Calculated properties

According to GW (G₀W₀@HSE06), CuSi₂P₃ (space group Imm2, no. 44) has a calculated energy gap of 0.52 eV.

At the DFT-HSE06 level, CsLiAmO₃ (space group Cmcm, no. 63) shows a calculated energy gap of 1.30 eV.